{"compound": "clean Cu(111)", "system": "bis(ethylcyclopentadienyl)ruthenium adsorbed on a full inhibitor layer of p-toluidine (bound by toluidine → C7H8N* + ½ H2; 4.0 per nm²), less one molecule per cell,, supercell area 1.48 nm², p_gas = 10 Pa", "method": "transition-state theory on optB88-vdW//r2SCAN+rVV10", "remark": "not checked against measurements; with estimated vibrations", "log10 of the equilibrium fractional coverage of the molecular (non-dissociated) precursor state at 250 °C, ignoring its reactions": -5.4}
{"compound": "(-111) facet of monoclinic HfO2 bearing 2.3 terminal and 2.3 bridging hydroxyl (OH) groups per square nanometer", "system": "reaction Ru(EtCp)2 → Ru(EtCp)* + EtCp* (Ru(EtCp)2 = bis(ethylcyclopentadienyl)ruthenium), supercell area 1.31 nm², p_gas = 10 Pa", "method": "transition-state theory on rev-vdW-DF2//r2SCAN+rVV10", "remark": "this method missed its lab check on sticking probabilities; the product can fall back, so it assumes a further step that takes 1 s; with estimated vibrations", "log10 of the net rate per site in s⁻¹ at 150 °C, ignoring competing reactions": -26.1, "log10 of the net rate per site in s⁻¹ at 250 °C, ignoring competing reactions": -23.8, "log10 of the net rate per site in s⁻¹ at 350 °C, ignoring competing reactions": -22.3, "log10 of the net rate per site in s⁻¹ at 450 °C, ignoring competing reactions": -21.2}
{"compound": "Si(100)-(2×1), with one H on each dimer atom, carrying the product of Si-H* + MoO2Cl2 → Si-MoO2Cl* + HCl (with one of its O inserted into a bond of the surface)", "system": "reaction MoOCl(μ-O)* + H2 → MoHO(μ-O)* + HCl, supercell area 1.18 nm², p_gas = 10 Pa", "method": "transition-state theory on HSE06-D3(BJ)//r2SCAN+rVV10", "remark": "not checked against measurements; a barrierless path may exist; a lower path may exist; a spin crossing wasn't calculated; the precursor's own reaction is doubtful", "Arrhenius activation energy of the reaction from the adsorbed state at 250 °C [eV]": 1.34, "log10 of the rate constant from the adsorbed state in s⁻¹ at 250 °C": 0.7, "log10(k_rev/s⁻¹) at 250 °C": 11.7}
{"compound": "clean W(110)", "system": "MoCl5 adsorbed on a full inhibitor layer of butylsilane (bound by SiH3(nBu) → SiC4H11* + ½ H2; 4.7 per nm²), 1.48 nm² of surface per supercell", "method": "r2SCAN+rVV10", "remark": "not checked against measurements; the adsorbed precursor is ionized, so this holds only at about one per cell", "energy of molecular adsorption, with negative values meaning bound [eV]": -1.29}